Computed values

compound; space group; functional; remark; result
hexagonal NaNi₄(CO₃)₃(OH)₃·3H₂O; P6₃, #173; r2SCAN+U+rVV10; -; "bulk over shear modulus 1.83; longitudinal sound speed 6.11 km/s; transverse sound speed 3.43 km/s; mean sound speed 3.82 km/s; Debye temperature 554 K; minimum lattice thermal conductivity 1.7 W/(m K)"
NaNp2F9; Pnma; r2SCAN; -; magnetisation 0.42 T
K4Pu2Br9; P-3c1; r2SCAN+U; -; "mean Bader basin volume (K) 22.6 Å³; mean Bader basin volume (Pu) 23.9 Å³; mean Bader basin volume (Br) 45.6 Å³"
monoclinic RbGeVTe₃; P2₁/m, #11; r2SCAN+rVV10; -; mean electron effective mass 6.40 electron masses
alpha-SnPdYb; -; r2SCAN; -; "permittivity at 633 nm (ε1) -0.20; permittivity at 633 nm (ε2) 21"
triclinic V₃S₅; P1, #1; HSE06; -; computed band gap 0.74 eV
hexagonal SmK₃Si₂O₇; P6₃/mcm, #193; HSE06; 4f levels left out; computed band gap 5.20 eV
monoclinic USr₂Tl₂S₆; C2/m, #12; r2SCAN+rVV10; -; distance to the next valence band 0.11 eV
monoclinic Bi₂Ti₈Te; C2/m, #12; r2SCAN; -; "plasma frequency 1.20 eV; rms Fermi velocity 1.37 ×10⁵ m/s; resistivity times mean free path 50.3 ×10⁻¹⁶ Ω m²; lowest plasma frequency 0.91 eV; highest plasma frequency 1.43 eV; resistivity times mean free path along best axis 38.5 ×10⁻¹⁶ Ω m²"
monoclinic VPuCl₅; P2₁/m, #11; r2SCAN+U+rVV10; -; mean electron effective mass 30.00 electron masses
Mg2Pd6Cu; P42/mnm; r2SCAN; -; "interband ε2 (3 eV) 11; interband ε2 (5 eV) 5.8"
rhombohedral CdNa₃K₃Cl₈; R3̄m, #166; r2SCAN+rVV10 shifted to the HSE06 gap; -; "onset of direct absorption at 1 per μm 5.81 eV; computed onset above band gap 0.24 eV; onset of direct absorption at 10 per μm 6.46 eV; direct absorption at 589 nm 0.00 per μm; efficiency of an ideal solar cell 0.5 μm thick by direct absorption 0.0 %"
monoclinic RhNiAc₄Br₂; P2/m, #10; r2SCAN+rVV10; -; "electrons per atom (filled shells, Rh 4d) 8.3; band centre from the Fermi level (filled shells, Rh 4d) -2.89 eV; electrons per atom (filled shells, Br 4p) 5.3; band centre from the Fermi level (filled shells, Br 4p) -5.82 eV"
cubic AgNi₄Zr; F4̄3m, #216; r2SCAN; -; "absorption of a small sphere in water (400 to 700 nm) 16 μm²/μm³; absorption of a small sphere in water (700 to 1350 nm) 3.5 μm²/μm³"
tetragonal Rh₄HfCa₂As₃; P4̄m2, #115; r2SCAN; -; "plasma frequency 2.74 eV; rms Fermi velocity 3.68 ×10⁵ m/s; resistivity times mean free path 24.9 ×10⁻¹⁶ Ω m²; lowest plasma frequency 2.50 eV; highest plasma frequency 2.85 eV; resistivity times mean free path along best axis 23.4 ×10⁻¹⁶ Ω m²"
monoclinic MnCdKCl₅; C2/c, #15; r2SCAN+U+rVV10 shifted to the HSE06 gap; -; "refractive index at 589 nm (nearly perpendicular to the bc plane) 1.73; refractive index at 589 nm (along b) 1.74; refractive index at 589 nm (at 7° from c) 1.76"
monoclinic Yb₂RaF₈; C2/m, #12; r2SCAN; -; "nearest neighbours (Yb–F) 2.22 Å; nearest neighbours (Ra–F) 2.79 Å"
K3Ac2ScS6; C2/m; r2SCAN+rVV10; -; volume 28.1 Å³ per atom
monoclinic TiSc₂Cs₂S₆; C2/m, #12; r2SCAN+rVV10; -; "electrons per atom (filled shells, Cs 5p) 6.0; band centre from the valence band top (filled shells, Cs 5p) -8.41 eV; electrons per atom (filled shells, Sc 3d) 1.6; electrons per atom (filled shells, Ti 3d) 2.5; electrons per atom (filled shells, S 3p) 4.9; band centre from the valence band top (filled shells, S 3p) -2.13 eV"
rhombohedral CoLa₂Sr; R3̄m, #166; r2SCAN; -; "elastic constant (C11) 41.7 GPa; elastic constant (C12) 26.5 GPa; elastic constant (C13) 10.0 GPa; elastic constant (C33) 29.8 GPa; elastic constant (C44) 5.3 GPa; elastic constant (C14) 2.4 GPa"
triclinic C₁₂H₃₆Br₈N₆O₂Pd₃; P1̄, #2; r2SCAN+rVV10; -; "mean Bader basin volume (N) 11.6 Å³; mean Bader basin volume (H) 4.5 Å³; mean Bader basin volume (Pd) 20.6 Å³; mean Bader basin volume (C) 7.3 Å³; mean Bader basin volume (O) 17.2 Å³; mean Bader basin volume (Br) 36.3 Å³"
GePoO4; I41/amd; r2SCAN; -; "mean Bader charge (Ge) 2.45 e; mean Bader charge (Po) 2.62 e; mean Bader charge (O) -1.27 e"
trigonal TiP₂H₈Br₆; P3̄m1, #164; r2SCAN+rVV10; -; "electron mass (in the ab plane) 3.9 m_e; electron mass (along c) 11 m_e"
rhombohedral Sn₂AgNaCl₆; R3, #146; r2SCAN+rVV10; -; "electron mass (in the ab plane) 1.3 m_e; electron mass (along c) 1.4 m_e"